Calculated properties

- Zn4Cu9Sr in I4/mcm, #140: DFT (r2SCAN) energy of formation -0.12 eV per atom
- NaGa3N6 in Pmn2_1, #31: HSE06, on the structure from r2SCAN, of the electrons alone, at long wavelengths birefringence in HSE06 0.075, refractive index in HSE06 2.021
- CdI in P6_3/mmc, #194: r2SCAN+rVV10 energy of formation -0.48 eV per atom
- Fr2Mg2S3O12 in P2_13, #198: HSE06, of the electrons alone, at long wavelengths refractive index 1.595, birefringence 0.000
- Na7Ca2Pd in Cmcm: r2SCAN, from the optical spectrum plasma energy of the free electrons 3.95 eV
- Ir2ZnSe4 in Fd-3m, #227: DFT (r2SCAN) net moment 0.00 μB per atom
- BaPbLa2Ga2O8 in P21, (011) surface: DFT (r2SCAN) surface energy 0.87 J/m²
- Ti2Hf7O9 in P-62m, #189: r2SCAN+U volume 12.1 Å³ per atom